{"compound": "SiF4* → SiF3* + F* on Ru/Si-terminated CsCl-type RuSi(110) with 14.4 Si/nm² preadsorbed", "system": "0.97 nm² surface supercell", "method": "optB88-vdW//rev-vdW-DF2", "remark": "the same calculation in rev-vdW-DF2 missed its lab check on clean surfaces' barriers", "intrinsic activation energy of the surface step, from the adsorbed reactant [eV]": 0.96, "apparent activation energy relative to the gas-phase reactant [eV]": 0.66, "E_TS(covered) − E_TS(clean), both relative to the gas phase [eV]": 0.04}
{"compound": "diamond cubic Si", "space_group": "Fd-3m", "system": "Sb on Si's site next to interstitial Si, net spin 0 μB at charge +1 and 1 μB at charge 0, in a metastable form at charge +1 and 0", "method": "DD-r2SCAN", "remark": "such barriers missed their lab check, and real ones can be far lower", "E_b (Marcus), electron capture, q = +1 [eV]": 0.18, "hole capture barrier from Marcus theory (initial charge state 0) [eV]": 2.07}
{"compound": "interstitial H in non-crystalline In-Zn oxide of metal ratio In:Zn = 5:1", "system": "averaged over samples, E_F at the CBM, relative to ½H2", "method": "HISS", "remark": "a learned potential made the glass; the activation energy is too high, to judge by measurements; some of HISS's saddles weren't converged", "formation plus migration energy for long-range diffusion, from the lowest-energy site, charge state +1 [eV]": 0.00}
{"compound": "an intermediate of the gas-phase silylation Ta(N(CH3)2)5 + SiH2Cl2 → Ta(N(CH3)2)4(SiHCl2) + HN(CH3)2", "system": "singlet, whose only reacting bonds are the old Ta-N and the new H-N", "method": "PW6B95-D3(BJ)//ωB97X-D3(BJ)", "remark": "not checked against measurements", "H_rel (298 K, separated reactants as zero) [kJ/mol]": 31.7}
{"compound": "amorphous 3:2:1 indium-gallium-zinc oxide", "system": "O atom (bonded to 1 In and 2 Ga; 2.99 Å from the defect) at an O vacancy holding two H (charge 0; as two H on metals; the missing O was bonded to 1 In and 2 Ga; nearest metals Ga at 2.1 Å, In at 2.1 Å, Ga at 2.4 Å, Ga at 3.2 Å and In at 3.7 Å)", "method": "DFT-r2SCAN", "remark": "not checked against measurements; a learned potential made the glass; with the core hole its sign may differ", "initial-state O 1s binding energy relative to the average for oxygen in the defect-free film [eV]": 0.16, "initial-state chemical shift of the O 1s XPS binding energy from the same atom's defect-free value [eV]": 0.18}
{"compound": "amorphous InGaZnO4 with 6.9 OH/nm²", "system": "band of the O-H stretch of weakly hydrogen-bonded OH bonded to Ga and In (one mode per cell) at the reacting site after the step O-H* + Si(OEt)4 → O-Si(OEt)3* + EtOH, 1.2 nm² supercell", "method": "rev-vdW-DF2", "remark": "one small patch, and a learned potential made the glass; the product may have lower forms", "average bond length for the stretching mode [angstrom]": 0.977}
{"compound": "amorphous In-Ga-Zn oxide (In:Ga:Zn = 2:1:3)", "system": "O atom (neighbours Zn at 2.00 Å (which has 4 O), Zn at 2.02 Å (4 O), Zn at 2.07 Å (4 O), In at 2.12 Å (4 O); 2.32 Å from the defect) at an O vacancy (charge +2; the missing O was bonded to 2 In and 1 Zn; nearest metals Zn at 2.1 Å, In at 2.4 Å, In at 2.8 Å, Zn at 3.1 Å and Zn at 3.1 Å)", "method": "LAK ΔSCF on r2SCAN geometries", "remark": "not checked against measurements; a learned potential made the glass; includes a lasting rearrangement of the glass; without the cell's charged background, about 0.2 eV higher per unit of positive charge", "O 1s XPS binding energy shift vs. the mean over O atoms in the defect-free film [eV]": 0.56}
{"compound": "AlN (aluminum nitride)", "space_group": "P6_3mc, hexagonal", "system": "substitutional V on the Al site at a pure-edge threading dislocation (b = a), Burgers vector 1/3⟨11-20⟩, line along [0001], glide plane (1-100), core structure: 4 ring, one defect per 10.0 Å of line", "method": "HSE06 on r2SCAN geometries", "remark": "not checked against measurements", "lowest-formation-energy charge state in the dislocation core, E_F at midgap [e]": 0.00, "stable q (bulk site, E_F − E_V = E_g/2) [e]": 0.00, "charge transition level ε(+2/+1) at the dislocation core, relative to the bulk VBM [eV]": 1.53, "charge transition level ε(+1/0) at the dislocation core, relative to the bulk VBM [eV]": 1.88, "charge transition level ε(0/-1) at the dislocation core, relative to the bulk VBM [eV]": 3.39, "(+2/+1) transition level above the bulk valence band maximum for the defect in bulk material [eV]": 1.32}
{"compound": "amorphous InZnO_x (In/Zn = 2/1)", "system": "H atom (of a hydroxyl; nearest O at 0.981 and 2.53 Å; its O has Zn at 2.08 Å (which has 5 O), In at 2.17 Å (6 O), In at 2.32 Å (6 O)) at interstitial H (charge -1; as a hydroxyl; nearest metals In at 2.2 Å, In at 2.5 Å, Zn at 2.5 Å, In at 2.9 Å and Zn at 3.2 Å)", "method": "DFT-r2SCAN", "remark": "such values missed their lab check, which had only other elements; a learned potential made the glass; it may ionize in a larger cell; metals trap two of the electrons, and in HSE06 such forms are almost never as stable as charge +1", "²H NMR quadrupolar coupling parameter C_Q [MHz]": 0.263, "η_Q": 0.07}
{"compound": "intermediate 1 for uncatalysed aqueous hydrolysis of the Si-N bond in Si(NH2)2(OH)-NHSiH3 (Si₃N₄ model cluster)", "system": "6 further explicit waters, in pure water, associative path; at this point: adduct", "method": "B3LYP-D4/C-PCM", "distance between the central Si and the leaving N [angstrom]": 1.741}
{"compound": "monoclinic zirconium oxide", "space_group": "P2_1/c, monoclinic", "system": "complex of a vacancy on the O sublattice and Nb on the Zr site, ground-state configuration in each charge state", "method": "DFT-HSE06", "remark": "the supercell may bias an open shell's anisotropy; not checked against measurements", "∂E^f/∂ε_biax, (001) plane, tensile ε > 0, q = -1, E_F = VBM [meV/%]": -40, "linear coefficient of E_f(ε) for uniaxial stress in the [100] direction, ε > 0 in tension, charge state -1, ε_F at the VBM [meV/%]": -37}
{"compound": "O interstitial near the o-Hf0.5Zr0.5O2(100)/a-SiO2 interface", "system": "0.2 Å into the orthorhombic Hf0.5Zr0.5O2 from interface 1, bonded to 1 Hf + 2 Zr at charge +1, bonded to 1 Hf + 2 Zr at charge -2", "method": "TASK", "remark": "one site in one model; a metastable level in HSE06; the defect moves or rebonds away from this site; the same calculation in HSE06 missed its lab check", "Fermi energy, from the orthorhombic Hf0.5Zr0.5O2 VBM, at which charge states 0 and -1 are equally stable [eV]": 1.75, "Fermi energy, from the orthorhombic Hf0.5Zr0.5O2 VBM, at which charge states -1 and -2 are equally stable [eV]": 0.34}
{"compound": "water attack facilitated by NH3(aq) on the SiN_x model cluster Si(NH2)2(OH)-N(SiH3)2 with rupture of the Si–N bond", "system": "3 additional explicit H₂O, etchant at 1 mol L⁻¹, associative reaction path", "method": "PBE0-D3(BJ)/SMD//B3LYP-D4", "remark": "this method missed its lab check", "relative Gibbs energy of the pre-reactive complex (25 °C, separated reactants as zero) [kJ/mol]": 12.4, "Gibbs free energy of the first transition state (Si-O bond formation and 2 H transfers) relative to the separated reactants at 25 °C [kJ/mol]": 51.5, "G(adduct intermediate) − G(separated reactants) at 25 °C [kJ/mol]": 8.3, "ΔG‡(TS2) with respect to the separated reactants for Si–N bond scission at 25 °C [kJ/mol]": 66.4, "Gibbs free energy of the product complex relative to the separated reactants at 25 °C [kJ/mol]": -18.3}
{"compound": "amorphous In-Zn oxide (In:Zn = 1:2)", "system": "Zn atom (neighbours O at 1.96, 2.00, 2.03 and 2.04 Å; nearest metal Zn at 2.60 Å; 2.56 Å from the defect) at interstitial H (charge +1; as a hydroxyl; nearest metals Zn at 2.5 Å, Zn at 2.6 Å, Zn at 2.6 Å, Zn at 2.7 Å and Zn at 2.9 Å)", "method": "HSE06 on r2SCAN geometries", "remark": "such values missed their lab check; a learned potential made the glass", "⁶⁷Zn quadrupolar coupling constant C_Q [MHz]": 24.5, "η_Q": 0.47}
{"compound": "splitting of surface-bound SiH3CH3 into surface-bound SiH2CH3 and one hydrogen adatom on the molybdenum/silicon-terminated (110) face of tetragonal MoSi2", "method": "rev-vdW-DF2", "remark": "not checked against measurements", "reaction energy relative to isolated adsorbed species, without coadsorbate interactions [eV]": 0.03}
{"compound": "aqueous-phase reaction between HF and Ti(OH)3(NHTiF3) forming TiF4 and Ti(OH)3(NH2)", "system": "undissociated species, c = 1 mol/L, pure H2O as implicit solvent only", "method": "r2SCAN-D4/SMD//B3LYP-D4", "remark": "checked against only a few measurements; the continuum hydrates HF too weakly", "G(products) − G(reactants) at 25 °C [kJ/mol]": -114.2}
{"compound": "aqueous conversion of [Co(C2H6NO)(H2O)4]²⁺ (octahedral, singlet, ligand bound by 1 alcohol O and 1 amine N) to [Co(C2H7NO)(OH)(H2O)3]²⁺ (octahedral, quintet, ligand bound by 1 alcohol OH and 1 amine N, protonated at coordinated alcohol O)", "system": "balanced by liquid water; ligand, in any protonation state: ethanolamine", "method": "PBE0-D3(BJ)/SMD//B3LYP-D4 with no outer waters", "remark": "not checked against measurements", "standard free energy change ΔG° at 25 °C [kJ/mol]": 2.9}
{"compound": "bare GaAs(110) surface", "system": "C atom (bonded to H, 2 C and Hf; one of 5 alike) of intact adsorbed HfCp(NMe2)3, adsorbed at an areal density of 0.74/nm²", "method": "PBEsol ΔSCF on r2SCAN+rVV10 geometries", "remark": "not checked against measurements", "C 1s core-level shift with respect to C bound to H, 2 C and Hf in gas-phase CpHf(NMe2)3 [eV]": -0.05}
{"compound": "Ga substituting for As near the interface of Al2O3 with the cation-terminated In0.5Ga0.5As(001) surface", "system": "in In0.5Ga0.5As, 7.9 Å from Al2O3/In0.5Ga0.5As interface 2, lower cation-terminated In0.5Ga0.5As(001) face, site coordinated by 2 Ga and 2 In", "method": "HISS", "remark": "one site in one model; one charge is only metastable; the same calculation in HSE06 missed its lab check", "trap energy E_T − E_V for the -1/-2 transition, with respect to the In0.5Ga0.5As valence band [eV]": 0.93}
{"compound": "amorphous In-Ga-Zn oxide (In:Ga:Zn = 10:1:1)", "system": "O atom (neighbours In at 2.05 Å (which has 5 O), In at 2.09 Å (5 O), In at 2.18 Å (5 O); 2.56 Å from the defect) at an O vacancy holding one H (charge +1; as H on metal; the missing O was bonded to 3 In and 1 Ga; nearest metals Ga at 1.8 Å, In at 2.2 Å, In at 2.5 Å, In at 2.8 Å and In at 3.6 Å)", "method": "DFT-r2SCAN", "remark": "such values missed their lab check; a learned potential made the glass; the structure isn't a minimum in HSE06", "nuclear quadrupole coupling constant C_Q of ¹⁷O [MHz]": 5.65, "η_Q": 0.81}
{"compound": "one Ne atom on free-standing monolayer 1H-MoS2 with a vacancy of one Mo and three of its S neighbours (cut from the upper face)", "method": "HSE06-D3(BJ) on r2SCAN+rVV10 geometries", "remark": "r2SCAN+rVV10 missed its lab check on the few such cases measured; the defect has reconstructed, with an atom moved to another site; partly strain, at r2SCAN+rVV10's lattice constant", "ΔE_TS for permeation (vs. free gas) [eV]": 2.48, "transition-state energy above the upper-side physisorption well for passing through the sheet [eV]": 2.55}
{"compound": "SiI2OCH(CH2N(CH3)2)(CH3) adsorbed on Ni/Si-terminated NiSi(111) precovered with 10.4 O per nm²", "system": "1.54 nm² surface supercell", "method": "r2SCAN+rVV10//rev-vdW-DF2", "remark": "the same calculation in rev-vdW-DF2 missed its lab check on clean surfaces; the surface itself rearranges; the layer rearranges into a lower form than its reference; an adsorbed state may be short-lived; may include a further rebuilding of the surface", "formation energy (against CH4(g), NH3(g), H2O(g), SiH4(g), HI(g) and H2(g)) [eV]": 1.28, "adsorption energy penalty vs. the clean surface (positive = weaker binding) [eV]": 1.08}
{"compound": "Pt (platinum)", "space_group": "Fm-3m, cubic", "system": "substitutional Y on the Pt site at the maximum of the generalized stacking fault energy (GSFE) curve for 1/6[11-2] slip on the (111) plane", "method": "DFT-r2SCAN", "remark": "not checked against measurements", "segregation energy at the site closest to the fault plane (negative = bound) [eV]": -0.277, "change in fault energy per 1% of sites, estimated for a dilute random solid solution [mJ/m²]": -18.8}
{"compound": "amorphous InZnO_x (In/Zn = 1/5)", "system": "O atom (bonded to 4 Zn; 3.22 Å from the defect) at interstitial H (charge +1; as a hydroxyl; nearest metals In at 2.5 Å, Zn at 2.5 Å, Zn at 2.6 Å, Zn at 2.8 Å and Zn at 2.8 Å)", "method": "DFT-r2SCAN", "remark": "such values missed their lab check; a learned potential made the glass; includes a lasting rearrangement of the glass", "nuclear quadrupole coupling constant C_Q of ¹⁷O [MHz]": -1.00, "η_Q": 0.77}